First-principles data

compound & space group & case & theory & result \\
\hline
orthorhombic intermetallic CrCo₂ & Immm, No. 71 & - & r2SCAN meta-GGA & average DOS within approximately ±0.4 eV of the Fermi level 1.080 states/eV per atom; spin polarisation in the vicinity of the Fermi level -41.51 %; largest atomic spin magnetic moment 2.503 Bohr magnetons \\
trigonal titanium tantalum aluminum carbide Ti₂TaAlC₂ & P3m1, No. 156 & - & WC & average DOS within approximately ±0.4 eV of the Fermi level 0.334 states/eV per atom \\
orthorhombic Fe₂PdPtNi₄B₄ & Amm2, No. 38 & - & MS1 & average DOS within approximately ±0.4 eV of the Fermi level 0.626 states/eV per atom; spin polarisation in the vicinity of the Fermi level -21.04 %; largest atomic spin magnetic moment 2.528 Bohr magnetons \\
SnPt3Se8 & C2/m & - & DFT-LDA & average DOS within approximately ±0.4 eV of the Fermi level 0.171 states/eV per atom \\
tetragonal intermetallic EuZn & P4/mmm, No. 123 & - & r2SCAN meta-GGA & average DOS within approximately ±0.4 eV of the Fermi level 2.046 states/eV per atom; largest atomic spin magnetic moment 6.898 Bohr magnetons \\
orthorhombic ordered ZrNbAl₀.₇₅Ga₀.₂₅ & Amm2, No. 38 & - & SOGGA11 & average DOS within approximately ±0.4 eV of the Fermi level 0.854 states/eV per atom \\
Ti3MoCuNi & I4/mmm & +2% biaxial strain in the (110) plane & r2SCAN+rVV10 & average DOS within approximately ±0.4 eV of the Fermi level 1.062 states/eV per atom; ΔE vs. the undeformed cell 6.284 meV atom⁻¹; half-trace of the in-plane stress tensor (compression negative) 3.698 GPa \\
tetragonal intermetallic Ti₆Nb₄CoPd & I4/mmm, No. 139 & +1.5% biaxial strain in (110), no Poisson relaxation & r2SCAN meta-GGA & average DOS within approximately ±0.4 eV of the Fermi level 1.299 states/eV per atom; ΔE vs. the undeformed cell 6.903 meV atom⁻¹; half-trace of the in-plane stress tensor (compression negative) 4.309 GPa \\
orthorhombic intermetallic VCu₂ & Cmcm, No. 63 & in the VAu₂ lattice & WC & average DOS within approximately ±0.4 eV of the Fermi level 0.921 states/eV per atom; largest atomic spin magnetic moment 2.394 Bohr magnetons \\
tetragonal molybdenum ruthenium rhodium silicide MoRuRhSi & I4/mmm, No. 139 & - & r2SCAN meta-GGA & average DOS within approximately ±0.4 eV of the Fermi level 0.383 states/eV per atom; highest phonon frequency at q = 0 for the cell used in the calculation 387.7 cm-1 \\
Pr2Sn2O5S2 & I4/mmm & - & DFT (PBEsol) & average DOS within approximately ±0.4 eV of the Fermi level 1.073 states/eV per atom; spin polarisation in the vicinity of the Fermi level 96.63 %; largest atomic spin magnetic moment 1.868 Bohr magnetons \\
tetragonal hafnium tin antimonide Hf₂SnSb₃ & P-4m2, No. 115 & - & r2SCAN+SOC & average DOS within approximately ±0.4 eV of the Fermi level 0.321 states/eV per atom \\